Calculated properties

gaseous Sn(NCO)4, name: tetrakis(isocyanato)tin / G0W0@ωB97X-D3(BJ)//ωB97X-D3(BJ) (remark: not checked against measurements) / binding energy of occupied level 8, counted from the highest, with levels of like energy grouped: 18.4 eV / binding energy of occupied level 9, counted from the highest, with levels of like energy grouped: 18.5 eV / binding energy of occupied level 10, counted from the highest, with levels of like energy grouped: 21.3 eV / binding energy of occupied level 11, counted from the highest, with levels of like energy grouped: 29.5 eV / binding energy of occupied level 12, counted from the highest, with levels of like energy grouped: 34.6 eV
gaseous AlF(OH)2, name: fluorodihydroxoaluminium / G0W0@ωB97X-D3(BJ)//ωB97X-D3(BJ) (remark: not checked against measurements) / binding energy of occupied level 8, counted from the highest, with levels of like energy grouped: 31.2 eV / binding energy of occupied level 9, counted from the highest, with levels of like energy grouped: 36.3 eV
gaseous Zn(acac)2, name: bis(acetylacetonato)zinc / G0W0@ωB97X-D3(BJ)//ωB97X-D3(BJ) (remark: not checked against measurements) / binding energy of occupied level 8, counted from the highest, with levels of like energy grouped: 13.4 eV / binding energy of occupied level 9, counted from the highest, with levels of like energy grouped: 13.5 eV / binding energy of occupied level 10, counted from the highest, with levels of like energy grouped: 14.1 eV / binding energy of occupied level 11, counted from the highest, with levels of like energy grouped: 14.3 eV / binding energy of occupied level 12, counted from the highest, with levels of like energy grouped: 14.5 eV / binding energy of occupied level 13, counted from the highest, with levels of like energy grouped: 14.9 eV
gaseous MgCp(SMe), name: (cyclopentadienyl)(methanethiolato)magnesium / G0W0@ωB97X-D3(BJ)//ωB97X-D3(BJ) (remark: not checked against measurements) / binding energy of occupied level 8, counted from the highest, with levels of like energy grouped: 14.5 eV / binding energy of occupied level 9, counted from the highest, with levels of like energy grouped: 17.8 eV / binding energy of occupied level 10, counted from the highest, with levels of like energy grouped: 18.2 eV / binding energy of occupied level 11, counted from the highest, with levels of like energy grouped: 19.2 eV / binding energy of occupied level 12, counted from the highest, with levels of like energy grouped: 22.7 eV / binding energy of occupied level 13, counted from the highest, with levels of like energy grouped: 23.4 eV
gaseous ZnEt(nBu), name: butyl(ethyl)zinc / G0W0@ωB97X-D3(BJ)//ωB97X-D3(BJ) (remark: not checked against measurements) / binding energy of occupied level 8, counted from the highest, with levels of like energy grouped: 14.2 eV / binding energy of occupied level 9, counted from the highest, with levels of like energy grouped: 14.6 eV / binding energy of occupied level 10, counted from the highest, with levels of like energy grouped: 14.8 eV / binding energy of occupied level 11, counted from the highest, with levels of like energy grouped: 15.9 eV / binding energy of occupied level 12, counted from the highest, with levels of like energy grouped: 16.3 eV / binding energy of occupied level 13, counted from the highest, with levels of like energy grouped: 16.4 eV
gaseous Ga(EtCp)Me2, name: (ethylcyclopentadienyl)dimethylgallium / G0W0@ωB97X-D3(BJ)//ωB97X-D3(BJ) (remark: not checked against measurements) / binding energy of occupied level 8, counted from the highest, with levels of like energy grouped: 13.8 eV / binding energy of occupied level 9, counted from the highest, with levels of like energy grouped: 14.2 eV / binding energy of occupied level 10, counted from the highest, with levels of like energy grouped: 15.0 eV / binding energy of occupied level 11, counted from the highest, with levels of like energy grouped: 16.5 eV / binding energy of occupied level 12, counted from the highest, with levels of like energy grouped: 17.3 eV / binding energy of occupied level 13, counted from the highest, with levels of like energy grouped: 17.8 eV
gaseous SnH2I2, name: dihydridodiiodotin / G0W0@ωB97X-D3(BJ)//ωB97X-D3(BJ) (remark: not checked against measurements) / binding energy of occupied level 8, counted from the highest, with levels of like energy grouped: 21.7 eV
gaseous TeH(vinyl), name: hydrido(vinyl)tellurium / G0W0@ωB97X-D3(BJ)//ωB97X-D3(BJ) (remark: not checked against measurements) / binding energy of occupied level 8, counted from the highest, with levels of like energy grouped: 20.5 eV / binding energy of occupied level 9, counted from the highest, with levels of like energy grouped: 24.6 eV